Calculated properties

1. VFeAu (I4mm): r²SCAN interband ε2 (0.5 eV) 24, interband ε2 (0.75 eV) 29, interband ε2 (1 eV) 30, interband ε2 (1.25 eV) 32, interband ε2 (1.5 eV) 26, interband ε2 (2 eV) 28
2. PdPtZn2 (P4/mmm): r²SCAN interband ε2 (0.5 eV) 24, interband ε2 (0.75 eV) 20, interband ε2 (1 eV) 13, interband ε2 (1.25 eV) 13, interband ε2 (1.5 eV) 12, interband ε2 (2 eV) 12
3. La5YAu6 (Immm): r²SCAN interband ε2 (0.5 eV) 60, interband ε2 (0.75 eV) 36, interband ε2 (1 eV) 26, interband ε2 (1.25 eV) 19, interband ε2 (1.5 eV) 14, interband ε2 (2 eV) 17
4. Y2Sc2Si2C (I4/mmm): r²SCAN interband ε2 (3 eV) 9.4, interband ε2 (5 eV) 7.3
5. Y2AsSe (R-3m): r²SCAN interband ε2 (0.5 eV) 1.1, interband ε2 (0.75 eV) 6.3, interband ε2 (1 eV) 2.4, interband ε2 (1.25 eV) 1.2, interband ε2 (1.5 eV) 0.72, interband ε2 (2 eV) 0.68
6. Hf2Pt3 (Cmcm): r²SCAN interband ε2 (3 eV) 12, interband ε2 (5 eV) 17
7. Ta2NbIr (Fm-3m): r²SCAN interband ε2 (3 eV) 24, interband ε2 (5 eV) 14
8. ZrFeCoP2 (I-4m2): r²SCAN interband ε2 (3 eV) 14, interband ε2 (5 eV) 11